First-principles data

When PbAl2ZrO6 [I-42m] is calculated with LAK (remark: doubtful: it includes the strain energy of another functional's geometry), the heat of formation is -2.87 eV/atom.
When Ti$_{4}$Ta$_{2}$CN [P$\bar{3}$m1, trigonal] is calculated with PET-OMat-S (machine-learned potential), the heat of formation is -0.68 eV/atom.
We ran LDA on NiRu2Co [P-6m2] (remark: doubtful: it includes the strain energy of another functional's geometry) and found that its heat of formation is 0.13 eV/atom.
We ran LDA on Pb$_{2}$SnTiS$_{6}$ [Pmm2, orthorhombic] (remark: doubtful: it includes the strain energy of another functional's geometry) and found that its heat of formation is -0.65 eV/atom.
When SnSi2O6 [C2] is calculated with r2SCAN (remark: doubtful: it includes the strain energy of another functional's geometry), the heat of formation is -2.52 eV/atom.
We ran MACE-MPA-0 (machine-learned potential) on GaIn$_{3}$O$_{6}$ [Cm, monoclinic] and found that its heat of formation is -1.70 eV/atom.
When CaMn2B2O6 [I4/mcm] is calculated with PBE+U, the heat of formation is -2.57 eV/atom.
We ran PW91 on KBiTe$_{2}$ [R$\bar{3}$m, rhombohedral] and found that its heat of formation is -0.68 eV/atom.
When silicon dioxide [I4$_{1}$/amd, tetragonal] is calculated with PBE+D3(BJ), the heat of formation is -2.62 eV/atom. As measured, SiO2 (cristobalite) has a formation enthalpy of -909.5 kJ/mol (298 K).
When Y$_{4}$PN$_{3}$ [Pm$\bar{3}$m, cubic] is calculated with SevenNet-l3i5 (machine-learned potential), the heat of formation is -1.45 eV/atom.
When VSe$_{2}$O$_{6}$ [P2$_{1}$/c, monoclinic] is calculated with PBE+U, the heat of formation is -1.66 eV/atom.
We ran PBE on Ti$_{2}$SnSiO$_{8}$ [Pmmm, orthorhombic] (remark: doubtful: it includes the strain energy of another functional's geometry) and found that its heat of formation is -2.42 eV/atom.
When Mg$_{4}$CaO$_{5}$ [Immm, orthorhombic] is calculated with PBE, the heat of formation is -2.66 eV/atom.
We ran MACE-MPA-0 (machine-learned potential) on Zr5C2N3 [R-3m] and found that its heat of formation is -1.43 eV/atom.
When cubic lanthanum scandate is calculated with r2SCAN+rVV10 (remark: doubtful: it includes the strain energy of another functional's geometry), the heat of formation is -3.75 eV/atom.
When Sn$_{2}$NTe [Pmm2, orthorhombic] is calculated with LAK (remark: doubtful: it includes the strain energy of another functional's geometry), the heat of formation is 0.54 eV/atom.
When MoRu [P-6m2] is calculated with r2SCAN (remark: doubtful: it includes the strain energy of another functional's geometry), the heat of formation is 0.11 eV/atom.
We ran PBE+U on As2V2O7 [P21/c] and found that its heat of formation is -1.90 eV/atom.
We ran PBE on aluminum orthovanadate [Cmmm, orthorhombic] and found that its heat of formation is -2.52 eV/atom.
When cubic BaTiO3 [Pm-3m] (started as Pm-3m) is calculated with AM05 (remark: doubtful: it includes the strain energy of another functional's geometry), the heat of formation is -3.09 eV/atom. When BaTiO3 (P4mm) is measured, the formation enthalpy is -1659.8 kJ/mol, or -3.4405 eV/atom (298 K).
When WMoO$_{6}$ [P4/mmm, tetragonal] is calculated with PBE (remark: doubtful: it includes the strain energy of another functional's geometry), the heat of formation is -2.04 eV/atom.
When Sr$_{2}$OF$_{2}$ [Cmmm, orthorhombic] is calculated with PBE (remark: doubtful: it includes the strain energy of another functional's geometry), the heat of formation is -3.16 eV/atom.
We ran MACE-MPA-0 (machine-learned potential) on TaNbN$_{2}$ [I4$_{1}$/amd, tetragonal] and found that its heat of formation is -0.92 eV/atom.
We ran optB88-vdW on WSSe [P-6m2] and found that its heat of formation is -0.77 eV/atom.